Relaxed structures from a DFT study of Si on P's site at the Al core of the 30° Shockley partial in AlP (F-43m)

They can include metastable forms and reference structures, such as a clean host or a free molecule. Learned potentials proposed many of the starting structures, and made any amorphous part.

The defect in the dipole's cell (Al288P287Si, charge -1), relaxed in r2SCAN:
576
Lattice="20.7067 -18.9869 0.9243 19.6401 18.9869 -0.847 0 0 15.4947" pbc="T T T"
P 12.066 9.08 -0.364
Al 27.742 9.869 -0.303
P 16.601 5.92 -0.199
P 23.322 5.913 -0.169
Al 18.843 6.705 -0.167
Al 25.554 6.697 -0.222
P 18.814 9.074 -0.182
P 25.519 9.069 -0.227
Al 14.32 9.865 -0.248
Al 21.052 9.86 -0.177
P 14.344 12.234 -0.227
Al 16.587 13.036 -0.152
Al 23.283 13.018 -0.173
P 21.162 2.753 -0.089
Al 23.394 3.541 -0.112
Al 16.669 3.555 -0.133
P 21.052 12.231 -0.144
P 16.651 15.406 -0.067
P 23.306 15.39 -0.1
Al 14.694 0.402 0.038
Al 21.282 0.384 0.028
Al 18.897 16.211 -0.044
P 12.531 -0.445 0.127
Al 25.954 -2.758 0.218
P 30.543 -3.514 0.35
Al 12.555 -2.82 0.273
P 28.283 -6.721 0.368
Al 10.358 -6.08 0.45
Al 30.528 -5.884 0.453
P 10.395 -3.753 0.454
P 8.099 -6.76 0.572
Al 5.879 -2.793 0.683
Al 32.823 -2.736 0.775
P 5.933 -0.41 0.816
Al 3.773 0.428 0.921
P 39.806 -0.402 1.023
Si 32.948 -0.366 1.141
Al 37.572 0.389 1.087
P 4.088 2.784 1.159
Al 6.361 3.553 1.224
P 6.419 5.924 1.325
Al 33.319 3.59 1.417
P 33.352 5.969 1.457
Al 8.68 6.687 1.499
P 9.254 -0.593 1.613
P 11.03 2.714 1.608
P 31.074 2.95 1.595
P 13.216 5.917 1.647
Al 28.888 6.757 1.605
P 28.868 9.12 1.618
Al 10.942 9.901 1.552
Al 13.27 3.547 1.721
P 26.675 5.924 1.709
Al 15.465 6.705 1.725
P 15.449 9.074 1.701
Al 24.403 9.854 1.718
P 24.396 12.225 1.747
P 17.798 2.758 1.825
P 24.514 2.756 1.829
Al 20.036 3.545 1.837
Al 26.741 3.547 1.766
P 19.967 5.914 1.777
Al 22.203 6.7 1.767
P 22.17 9.071 1.756
Al 17.692 9.867 1.753
P 17.706 12.238 1.785
Al 19.944 13.031 1.803
P 28.958 -0.423 1.87
Al 24.652 0.385 1.94
P 19.998 15.403 1.884
Al 22.232 16.206 1.863
P 15.72 -0.399 2.028
P 22.423 -0.407 1.968
Al 11.359 0.385 1.982
Al 17.944 0.393 1.981
P 18.09 -16.215 2.126
Al 20.317 -15.42 2.089
P 20.327 -3.56 2.103
Al 15.851 -2.769 2.133
Al 22.565 -2.773 2.106
P 20.392 -13.044 2.166
Al 22.63 -12.256 2.174
Al 15.934 -12.24 2.225
P 22.655 -9.882 2.201
Al 18.172 -9.086 2.205
Al 24.898 -9.095 2.243
P 18.151 -6.714 2.188
P 24.89 -6.724 2.215
Al 20.386 -5.929 2.171
P 13.633 -3.571 2.231
P 27.095 -3.56 2.191
Al 29.344 -2.728 2.212
Al 31.026 0.653 2.162
P 15.941 -9.868 2.25
Al 13.674 -5.945 2.27
Al 27.136 -5.927 2.282
Al 9.223 -2.898 2.304
P 29.408 -9.914 2.38
Al 11.469 -9.111 2.379
P 11.453 -6.746 2.41
P 31.668 -6.704 2.422
Al 6.98 -5.979 2.519
Al 33.934 -5.944 2.635
P 6.997 -3.613 2.569
Al 7.243 0.397 2.625
P 33.985 -3.593 2.706
Al 36.234 -2.771 2.801
P 2.75 -0.405 2.868
Al 0.533 0.402 2.922
P 36.479 -0.409 3.017
Al 34.23 0.362 3.066
P 7.544 2.718 3.145
P 34.402 2.769 3.331
Al 32.239 6.742 3.41
Al 9.825 3.463 3.48
P 9.819 5.856 3.463
P 29.989 6.042 3.543
P 12.067 9.076 3.511
Al 30.033 3.687 3.56
Al 12.064 6.693 3.563
Al 25.558 6.708 3.649
P 25.525 9.081 3.645
Al 14.32 9.862 3.631
Al 27.751 9.884 3.567
P 14.407 2.753 3.696
P 27.853 2.76 3.698
Al 16.658 3.542 3.744
P 16.596 5.911 3.676
P 23.327 5.917 3.702
Al 18.84 6.701 3.707
P 18.817 9.072 3.691
Al 21.056 9.863 3.696
P 14.343 12.23 3.657
P 21.065 12.237 3.728
Al 16.585 13.033 3.726
Al 23.299 13.029 3.7
Al 27.959 0.37 3.837
P 21.164 2.756 3.782
Al 23.394 3.545 3.758
P 16.641 15.403 3.812
P 23.356 15.408 3.77
Al 18.885 16.206 3.833
P 19.085 -0.405 3.911
P 25.728 -0.405 3.915
Al 14.539 0.393 3.932
Al 21.305 0.387 3.894
P 21.434 -16.21 4.019
Al 23.677 -15.413 4.028
Al 19.205 -2.772 4.032
P 12.278 -0.409 4.047
Al 16.97 -15.421 4.079
P 17.043 -13.039 4.148
P 23.753 -13.041 4.114
Al 19.272 -12.251 4.11
P 19.29 -9.876 4.139
Al 21.527 -9.09 4.135
P 21.511 -6.718 4.116
Al 17.032 -5.933 4.127
Al 23.754 -5.933 4.139
P 16.979 -3.564 4.065
P 23.698 -3.564 4.065
Al 25.941 -2.764 4.095
Al 26.001 -12.254 4.176
P 26.036 -9.877 4.192
Al 14.826 -9.093 4.198
P 14.806 -6.724 4.19
P 28.3 -6.698 4.241
P 30.574 -3.454 4.222
Al 12.491 -2.775 4.152
P 12.601 -9.884 4.285
Al 28.287 -9.083 4.293
Al 10.305 -5.919 4.331
Al 30.549 -5.85 4.322
P 10.256 -3.51 4.342
P 8.093 -6.735 4.445
Al 5.955 -2.791 4.551
Al 32.873 -2.726 4.627
P 6.229 -0.414 4.641
Al 3.961 0.396 4.766
Al 31.105 0.66 4.757
P 39.761 -0.407 4.915
Al 37.54 0.393 4.974
P 4.122 2.766 5.024
P 33.182 -0.408 5.065
Al 6.382 3.544 5.08
P 6.43 5.919 5.186
Al 33.343 3.626 5.28
P 33.358 5.991 5.336
Al 8.686 6.691 5.365
Al 10.944 9.907 5.422
P 10.985 2.684 5.508
P 31.132 2.915 5.473
P 13.204 5.898 5.525
Al 28.878 6.774 5.489
P 28.863 9.133 5.496
Al 13.246 3.522 5.605
Al 26.726 3.554 5.618
P 19.969 5.914 5.649
P 26.668 5.93 5.581
Al 15.458 6.692 5.6
Al 22.205 6.698 5.639
P 15.449 9.063 5.575
P 22.17 9.068 5.629
Al 17.692 9.861 5.625
Al 24.403 9.85 5.592
P 24.391 12.22 5.626
P 17.804 2.758 5.695
P 24.502 2.758 5.702
Al 20.04 3.544 5.709
P 17.711 12.232 5.656
Al 19.949 13.028 5.672
P 20.007 15.401 5.747
Al 22.241 16.21 5.722
P 15.739 -0.406 5.839
P 29.174 -0.352 5.771
Al 17.956 0.392 5.823
Al 24.613 0.387 5.828
P 22.395 -0.41 5.855
P 18.084 -16.215 6.001
Al 20.313 -15.416 5.964
P 20.389 -13.041 6.04
Al 22.626 -12.246 6.049
Al 20.385 -5.93 6.048
P 20.323 -3.561 5.984
Al 15.852 -2.774 5.989
Al 22.559 -2.775 5.983
Al 15.942 -12.234 6.098
P 15.943 -9.863 6.13
P 22.657 -9.873 6.075
Al 18.174 -9.084 6.081
Al 24.903 -9.086 6.118
P 18.15 -6.713 6.068
P 24.901 -6.712 6.089
Al 13.678 -5.95 6.126
P 13.635 -3.58 6.063
P 27.12 -3.536 6.06
Al 29.37 -2.691 6.096
Al 11.236 0.375 6.067
Al 11.468 -9.115 6.219
P 11.456 -6.751 6.215
Al 27.15 -5.91 6.154
P 29.412 -9.909 6.25
P 31.667 -6.693 6.293
Al 6.976 -5.99 6.405
Al 9.195 -2.892 6.406
Al 33.927 -5.926 6.504
P 6.975 -3.628 6.483
P 33.969 -3.555 6.593
Al 36.235 -2.769 6.681
P 2.782 -0.399 6.672
Al 7.119 0.42 6.713
Al 0.562 0.403 6.751
P 36.424 -0.4 6.909
Al 34.191 0.414 7.021
P 7.506 2.755 7.041
P 9.207 -0.583 7.085
P 34.397 2.789 7.204
P 9.812 5.872 7.338
Al 32.231 6.758 7.286
Al 9.802 3.484 7.368
Al 30.013 3.639 7.402
P 29.994 6.006 7.403
Al 12.062 6.699 7.436
P 12.067 9.083 7.381
Al 27.74 9.872 7.447
P 16.603 5.917 7.548
Al 25.552 6.698 7.527
P 25.518 9.07 7.521
Al 14.321 9.868 7.497
P 14.346 12.241 7.517
Al 27.984 0.413 7.65
P 14.431 2.756 7.566
P 27.825 2.782 7.559
Al 23.392 3.543 7.637
Al 16.67 3.553 7.614
P 23.32 5.914 7.579
Al 18.844 6.704 7.58
P 18.817 9.073 7.565
Al 21.054 9.859 7.57
P 21.055 12.23 7.604
Al 16.594 13.032 7.594
Al 23.285 13.017 7.574
P 23.308 15.389 7.648
P 21.16 2.754 7.66
P 16.66 15.402 7.677
Al 18.907 16.207 7.701
P 19.05 -0.402 7.793
P 25.761 -0.397 7.757
Al 14.695 0.402 7.785
Al 21.279 0.385 7.779
P 21.444 -16.209 7.883
Al 23.688 -15.414 7.888
P 16.96 -3.557 7.941
P 23.707 -3.559 7.935
Al 19.19 -2.77 7.907
P 12.532 -0.445 7.874
Al 16.981 -15.421 7.956
P 17.043 -13.041 8.023
P 23.756 -13.042 7.978
Al 19.273 -12.252 7.986
Al 26.007 -12.263 8.043
P 19.293 -9.877 8.013
Al 21.53 -9.089 8.01
P 21.517 -6.717 7.989
Al 17.021 -5.929 8.002
Al 23.759 -5.929 8.011
Al 12.555 -2.82 8.02
Al 25.952 -2.758 7.963
P 26.037 -9.884 8.064
Al 14.815 -9.087 8.073
P 14.789 -6.714 8.067
P 28.297 -6.702 8.115
P 30.562 -3.47 8.104
P 12.58 -9.857 8.16
Al 28.287 -9.088 8.165
Al 10.358 -6.079 8.196
Al 30.545 -5.862 8.201
P 10.395 -3.753 8.201
P 8.098 -6.758 8.321
Al 5.881 -2.793 8.43
Al 32.836 -2.716 8.526
P 5.937 -0.41 8.563
Al 3.78 0.43 8.668
P 39.816 -0.405 8.767
Al 37.59 0.393 8.825
P 32.998 -0.361 8.91
P 4.091 2.785 8.906
Al 6.364 3.555 8.971
P 6.421 5.926 9.072
Al 33.317 3.613 9.162
P 33.35 5.981 9.203
Al 8.682 6.69 9.245
P 31.088 2.923 9.327
Al 10.944 9.903 9.298
P 9.255 -0.593 9.361
P 11.03 2.714 9.354
P 13.216 5.917 9.393
Al 28.884 6.759 9.354
P 15.451 9.073 9.444
P 28.867 9.122 9.367
Al 13.271 3.547 9.468
Al 26.739 3.549 9.515
P 19.966 5.915 9.525
P 26.672 5.926 9.458
Al 15.466 6.704 9.471
Al 22.202 6.701 9.516
P 22.17 9.071 9.505
Al 17.694 9.866 9.5
Al 24.403 9.855 9.466
P 17.709 12.237 9.533
P 24.395 12.226 9.496
Al 19.947 13.029 9.55
P 29.004 -0.419 9.606
P 17.797 2.758 9.573
P 24.513 2.757 9.578
Al 20.035 3.545 9.585
P 20.001 15.401 9.632
Al 22.235 16.205 9.611
P 22.422 -0.406 9.718
Al 11.36 0.385 9.729
Al 17.942 0.393 9.73
Al 24.65 0.387 9.69
Al 20.325 -15.418 9.835
P 15.719 -0.4 9.776
P 18.096 -16.216 9.872
P 20.392 -13.043 9.913
Al 22.631 -12.254 9.921
P 22.656 -9.881 9.948
P 18.151 -6.715 9.935
Al 20.386 -5.93 9.918
P 20.327 -3.56 9.85
P 27.097 -3.557 9.938
Al 15.851 -2.769 9.88
Al 22.564 -2.773 9.853
Al 31.066 0.645 9.93
Al 15.937 -12.239 9.971
P 15.941 -9.868 9.997
Al 18.172 -9.086 9.952
Al 24.9 -9.093 9.99
P 24.893 -6.721 9.962
Al 13.674 -5.944 10.017
Al 27.14 -5.925 10.03
P 13.633 -3.571 9.979
Al 29.343 -2.733 9.977
P 29.41 -9.909 10.127
Al 11.466 -9.108 10.126
Al 9.224 -2.898 10.052
P 11.452 -6.744 10.158
P 31.669 -6.697 10.169
Al 6.98 -5.978 10.268
P 6.997 -3.612 10.318
Al 33.932 -5.934 10.369
P 33.984 -3.566 10.446
Al 7.244 0.397 10.373
Al 36.251 -2.779 10.547
P 2.755 -0.406 10.613
P 36.477 -0.412 10.739
Al 0.541 0.403 10.666
Al 34.251 0.361 10.82
P 7.545 2.718 10.892
P 34.396 2.758 11.061
Al 9.825 3.463 11.227
P 9.819 5.856 11.21
Al 32.237 6.747 11.16
Al 30.041 3.672 11.305
P 29.992 6.027 11.283
Al 12.065 6.692 11.309
P 12.067 9.075 11.255
Al 27.75 9.885 11.316
P 14.406 2.753 11.444
P 27.858 2.756 11.443
P 16.595 5.912 11.423
Al 25.556 6.709 11.398
P 18.816 9.073 11.439
P 25.524 9.082 11.393
Al 14.319 9.864 11.369
Al 21.055 9.864 11.445
P 14.341 12.234 11.389
Al 23.298 13.03 11.448
P 21.163 2.756 11.529
Al 16.657 3.543 11.492
Al 23.392 3.546 11.506
P 23.325 5.918 11.451
Al 18.839 6.702 11.455
P 21.065 12.238 11.477
Al 16.585 13.033 11.471
P 23.356 15.408 11.52
Al 21.303 0.388 11.642
Al 27.977 0.366 11.583
P 16.64 15.403 11.563
Al 18.885 16.205 11.579
P 19.084 -0.405 11.659
P 25.744 -0.406 11.655
Al 14.538 0.393 11.68
P 21.437 -16.209 11.765
Al 16.975 -15.426 11.823
Al 23.68 -15.413 11.775
P 16.979 -3.564 11.812
P 23.698 -3.564 11.811
Al 19.204 -2.772 11.779
Al 25.942 -2.766 11.846
P 12.278 -0.409 11.795
P 17.039 -13.045 11.894
P 23.753 -13.04 11.861
Al 19.27 -12.254 11.858
Al 26.001 -12.254 11.924
P 19.289 -9.878 11.886
P 26.035 -9.878 11.94
Al 14.826 -9.093 11.946
Al 21.527 -9.091 11.882
P 14.805 -6.724 11.937
P 21.512 -6.718 11.862
Al 17.032 -5.933 11.874
Al 23.755 -5.933 11.886
Al 12.491 -2.775 11.9
P 12.599 -9.881 12.031
Al 28.287 -9.085 12.041
P 28.3 -6.699 11.989
P 30.577 -3.462 11.975
Al 10.305 -5.919 12.079
Al 30.549 -5.858 12.076
P 10.256 -3.51 12.09
P 8.092 -6.734 12.193
Al 5.955 -2.79 12.299
Al 32.879 -2.747 12.396
P 6.228 -0.414 12.389
Al 3.959 0.395 12.515
Al 31.147 0.635 12.525
P 39.76 -0.407 12.648
Al 37.541 0.395 12.72
P 33.226 -0.43 12.777
P 4.12 2.765 12.772
Al 6.381 3.541 12.828
P 6.428 5.916 12.934
Al 33.347 3.624 13.03
P 33.357 5.99 13.077
Al 8.684 6.686 13.112
P 31.138 2.897 13.217
Al 28.881 6.767 13.232
P 28.865 9.127 13.239
Al 10.942 9.898 13.169
P 10.984 2.684 13.255
P 13.203 5.898 13.272
P 26.67 5.928 13.326
Al 15.456 6.696 13.345
P 15.445 9.067 13.318
Al 24.402 9.851 13.34
P 17.803 2.758 13.443
P 24.505 2.757 13.446
Al 13.246 3.523 13.352
Al 26.73 3.552 13.365
P 19.968 5.914 13.397
Al 22.204 6.699 13.388
P 22.169 9.069 13.378
Al 17.69 9.863 13.373
P 17.707 12.235 13.404
P 24.39 12.22 13.374
Al 19.945 13.03 13.42
P 29.194 -0.362 13.513
Al 20.039 3.545 13.457
P 20.003 15.403 13.497
Al 22.237 16.21 13.47
P 15.738 -0.406 13.586
P 22.4 -0.41 13.598
Al 17.956 0.393 13.571
Al 24.619 0.386 13.57
P 18.084 -16.213 13.745
Al 20.314 -15.416 13.709
P 20.324 -3.561 13.731
Al 15.852 -2.774 13.736
Al 22.56 -2.775 13.731
P 20.389 -13.04 13.787
Al 15.943 -12.234 13.847
Al 22.626 -12.247 13.795
P 22.656 -9.874 13.821
Al 18.174 -9.084 13.829
P 18.15 -6.713 13.815
P 24.899 -6.714 13.835
Al 20.385 -5.93 13.795
P 13.635 -3.58 13.81
P 27.118 -3.539 13.807
Al 11.235 0.375 13.814
P 15.943 -9.863 13.876
Al 24.901 -9.088 13.866
Al 13.678 -5.951 13.874
Al 27.147 -5.914 13.903
Al 29.373 -2.708 13.855
P 29.409 -9.915 13.998
Al 11.468 -9.115 13.968
P 11.456 -6.752 13.962
P 31.664 -6.707 14.042
Al 6.975 -5.99 14.154
Al 33.928 -5.945 14.246
P 6.974 -3.628 14.231
Al 9.194 -2.893 14.154
P 33.971 -3.593 14.339
Al 36.221 -2.765 14.433
P 2.774 -0.398 14.419
Al 0.55 0.402 14.498
Al 7.118 0.419 14.462
P 36.441 -0.398 14.642
P 9.206 -0.583 14.832
Al 34.204 0.421 14.773
P 7.505 2.754 14.789
P 34.414 2.808 14.937
Al 32.236 6.751 15.036
Al 9.801 3.482 15.116
P 9.811 5.869 15.086
P 29.997 6.003 15.143
Al 30.018 3.636 15.155
Al 12.061 6.697 15.184
P 14.431 2.757 15.314
P 27.828 2.78 15.303
Al 27.99 0.411 15.395
P 19.052 -0.401 15.539
P 25.763 -0.397 15.496
P 21.438 -16.211 15.631
Al 23.683 -15.417 15.636
Al 16.985 -15.407 15.702
P 23.752 -13.045 15.725
Al 19.277 -12.246 15.734
P 21.517 -6.715 15.736
Al 17.021 -5.929 15.75
P 16.96 -3.557 15.688
P 23.708 -3.559 15.683
Al 19.191 -2.769 15.654
P 17.05 -13.03 15.771
Al 26.003 -12.269 15.791
P 19.296 -9.872 15.76
P 26.03 -9.893 15.811
Al 14.815 -9.088 15.821
Al 21.531 -9.087 15.757
P 14.79 -6.715 15.814
Al 23.759 -5.928 15.759
P 12.582 -9.862 15.907
Al 28.279 -9.1 15.913
